When the Y6AuAg5 (001) surface in P2/m (d_slab = 22.8 Å) is calculated with BEEF-vdW, the D(E) averaged from about 0.2 eV below to about 0.2 eV above E_F is 0.823 states/eV per atom.